DFT results

We ran DFT-PBEsol on ZnMgO$_{2}$ [R-3m] (-1.5% axial strain in the [0001] direction) (remark: without LO-TO splitting) and found that its top optical phonon is 539 cm⁻¹.
When Ca2GaTaN4 [P4mm] is calculated with MACE-MPA-0+D3(BJ) (machine-learned potential) (remark: without LO-TO splitting), the top optical phonon is 718 cm⁻¹.
We ran DFT-PBEsol on trigonal NaK$_{3}$Se$_{2}$O$_{8}$ (-3% axial strain in the [1-100] direction) (remark: without LO-TO splitting) and found that its top optical phonon is 905 cm⁻¹.
We ran SevenNet-l3i5 (machine-learned potential) on NbBiBa$_{2}$O$_{6}$ [P4/mmm] (remark: without LO-TO splitting) and found that its top optical phonon is 635 cm⁻¹.